Calculated properties

Compound  System  Functional  Remark  Result
gaseous WCl2(NH2)  name: amidodichlorotungsten  ωB97X-D3(BJ)  -  Hirshfeld charge on W 0.43 e; Hirshfeld charge per Cl atom -0.19 e; Hirshfeld charge of the amido ligand -0.04 e; unpaired spin population on tungsten from Hirshfeld analysis 2.69; Hirshfeld spin density on each chlorine atom 0.12; Hirshfeld spin population on the NH2 ligand 0.08
gaseous W(NO)⁺  quintet, cation of: nitrosyltungsten  ωB97X-D3(BJ)  a ground state's spin is unsure  Hirshfeld charge on W 0.88 e; Hirshfeld charge on the nitrosyl ligand 0.12 e; unpaired spin population on tungsten from Hirshfeld analysis 3.88; Hirshfeld spin population on the nitrosyl ligand 0.12
gaseous WOF4(OMe2)  name: (dimethyl ether)tetrafluorooxotungsten  ωB97X-D3(BJ)  -  Hirshfeld charge on W 0.89 e; Hirshfeld net atomic charge of the lone O substituent at the central W -0.28 e; Hirshfeld charge per F atom -0.20 e; Hirshfeld charge on the dimethyl ether ligand 0.21 e
gaseous WSF4⁺  doublet, cation of: tetrafluorosulfidotungsten  ωB97X-D3(BJ)  -  Hirshfeld charge on W 1.06 e; Hirshfeld charge on S 0.26 e; minimum Hirshfeld atomic charge q(F) -0.09 e; highest Hirshfeld charge on any F atom -0.07 e; unpaired spin population on tungsten from Hirshfeld analysis 0.02; unpaired spin population on sulfur from Hirshfeld analysis 0.89
gaseous WF4⁺  doublet, cation of: tungsten tetrafluoride  ωB97X-D3(BJ)  -  Hirshfeld charge on W 1.27 e; Hirshfeld charge per F atom -0.07 e; unpaired spin population on tungsten from Hirshfeld analysis 0.81; Hirshfeld spin density on each fluorine atom 0.05
gaseous WF5(NEtMe)  name: (ethylmethylamido)pentafluorotungsten  ωB97X-D3(BJ)  -  Hirshfeld charge on W 0.89 e; minimum Hirshfeld atomic charge q(F) -0.22 e; highest Hirshfeld charge on any F atom -0.20 e; Hirshfeld charge of the ethylmethylamido group 0.10 e
gaseous W(C2H4)(CO)5⁻  doublet, anion of: pentacarbonyl(ethylene)tungsten  ωB97X-D3(BJ)  the ion is at best metastable  Hirshfeld charge on W 0.06 e; sum of Hirshfeld atomic charges over the ethylene ligand -0.29 e; min. signed Hirshfeld charge on one CO ligand -0.24 e; most positive stockholder (Hirshfeld) charge on a single carbon monoxide ligand -0.09 e; unpaired spin population on tungsten from Hirshfeld analysis -0.01; Hirshfeld spin population on the ethylene ligand 0.25
gaseous WO2(NEtMe)2  name: bis(ethylmethylamido)dioxotungsten  ωB97X-D3(BJ)  -  Hirshfeld charge on W 0.78 e; Hirshfeld charge per O atom -0.39 e; Hirshfeld charge on each ethylmethylamido ligand -0.01 e